When rhombohedral cesium germanium bromide (R3m) (strained +0.75% in shear between [0001] and [11-20]) is calculated with DFT (LDA) (remark: doubtful: the result may have an error that comes from the set-up or the analysis), the conduction-band effective mass is 0.12 m_e.

When TaRuCoAl (P4mm) is calculated with PET-OMat-S (machine-learned potential), the second-order elastic constant C44 is 85.96 GPa, the Poisson's ratio (Hill) is 0.317, the longitudinal sound speed in the polycrystalline material is 5.348 km/s, the polycrystalline transverse sound velocity is 2.766 km/s and the Debye temperature from elastic constants is 381.8 K.

When a freestanding sheet of rhenium sulfide selenide is calculated with DFT-r2SCAN, the density of states N(E) averaged over approximately EF ± 0.2 eV is 0.728 states/eV per atom.

When Sc4In3YN8 (Pm) (+1.6% equibiaxial strain in (001)) is calculated with DFT-r2SCAN, the lattice parameter a is 5.764 Å, the lattice parameter b is 3.331 Å, the lattice parameter c is 10.69 Å, the ρ_calc is 5.960 g/cm^3, the average nearest-neighbour interatomic distance is 2.294 Å and the distance from indium to the closest atom in its first coordination shell is 2.287 Å.